Simulation summary

YInTeSe (R3m) / r2SCAN+rVV10 / volume: 31.1 Å³/atom
tetragonal ordered Mg<sub>0.75</sub>Cd<sub>0.25</sub>Te (P-4m2, #115), Vac<sub>Cd</sub> / r2SCAN+rVV10 with HSE06 band edges (remark: further charges may be stable) / transition level above valence band (-1/-2): 1.45 eV / transition level below conduction band (-1/-2): 1.32 eV
orthorhombic InMgS<sub>4</sub>Y (Imma, #74), Cr<sub>Mg</sub>, under the most favorable growth conditions for the defect / r2SCAN with HSE06 band edges (remark: further charges may be stable) / formation energy with Fermi level in mid gap: -0.62 eV
half-Heusler PtSbYb(110) slab, terminated by PtSbYb over PtSbYb / r²SCAN / tensile surface stress averaged over directions: 1.1 N/m
akimotoite (MgO<sub>3</sub>Si) (R-3, #148), Mg<sub>Si</sub> / r2SCAN with HSE06 band edges (remark: further charges may be stable) / transition level above valence band (-1/-2): 2.93 eV / transition level below conduction band (-1/-2): 5.20 eV
triclinic H<sub>8</sub>K<sub>2</sub>N<sub>4</sub>Zn(001) slab (P-1, #2), terminated by H over H, from the bulk band edges / r²SCAN / electron affinity: 1.60 eV
trigonal CuI(01-11) slab (P-3m1, #164), terminated by Cu over I, from the bulk band edges / r2SCAN+rVV10 / electron affinity: 3.14 eV; vs experiment: CuI (F-43m): electron affinity 3 eV
monoclinic Hf<sub>3</sub>O<sub>8</sub>Sr<sub>2</sub> (C2/m, #12), Vac<sub>Hf</sub>, Wyckoff site 4h, x = 0, y = 0.26, z = 0.5, growth conditions giving the lowest defect formation energy / r2SCAN with HSE06 band edges (remark: further charges may be stable) / formation energy with Fermi level at valence band top (charge -2): 9.91 eV / formation energy with Fermi level at valence band top (charge -3): 12.37 eV / formation energy with Fermi level at valence band top (charge -4): 14.69 eV
EuRh2P2 (I4/mmm), (001) surface, ending in Eu over P and, on the other side, ending in P over 2 Rh / r²SCAN / mean surface energy: 0.97 J/m² / mean tensile surface stress averaged over directions: 1.8 N/m
monoclinic BaO<sub>8</sub>P<sub>2</sub>V(100) slab (C2/m, #12), terminated by O over O / r2SCAN+U / tensile surface stress averaged over directions: 1.9 N/m
monoclinic CaLa<sub>2</sub>MoO<sub>6</sub>(010) slab (P2<sub>1</sub>/c, #14), terminated by O over O and LaO, from the bulk band edges / HSE06 / ionization energy: 4.12 eV
La<sub>2</sub>O<sub>7</sub>Zr<sub>2</sub> pyrochlore, Ce<sub>La</sub> / r2SCAN with HSE06 band edges / zero phonon line (hole capture at charge 0): 2.82 eV / relaxation energy (hole capture at charge 0): 0.88 eV / mean phonon energy (hole capture at charge 0): 58 meV / lower bound on the Huang Rhys factor (hole capture at charge 0): 15.2 / classical barrier to nonradiative capture (hole capture at charge 0): 1.07 eV / emission peak if radiative (hole capture at charge 0): 1.94 eV